Calculated properties

amorphous In-Ga oxide (In:Ga = 1:1), H atom (of a hydroxyl; nearest O at 0.970 and 2.25 Å; its O has Ga at 1.94 Å (which has 4 O), In at 2.15 Å (5 O)) at interstitial H (charge -1; as a hydroxyl; nearest metals Ga at 2.4 Å, In at 2.6 Å, Ga at 2.9 Å, Ga at 3.0 Å and Ga at 3.1 Å) by HSE06 on r²SCAN geometries (remark: such values missed their lab check, which had only other elements; a learned potential made the glass; metals trap two of the electrons, and in HSE06 such forms are almost never as stable as charge +1; includes a lasting rearrangement of the glass) -> quadrupole coupling C_Q of ²H 0.286 MHz, field-gradient asymmetry η 0.04
SiC in F-43m, recoiling C atom, bonded to 4 Si, 184-atom cell at 0 K, kicked about 3° off [100], 52° from pointing at a bonded neighbour, on a line that passes 0.2 Å from the C atom 4.3 Å ahead by r²SCAN molecular dynamics -> farthest excursion of the struck atom (after a recoil of 11.9 eV) 1.37 Å, farthest excursion of the struck atom (after a recoil of 14.3 eV) 2.02 Å, farthest excursion of the struck atom (after a recoil of 17.2 eV) 2.46 Å, farthest excursion of the struck atom (after a recoil of 18.8 eV) 4.04 Å, farthest excursion of the struck atom (after a recoil of 20.6 eV) 4.09 Å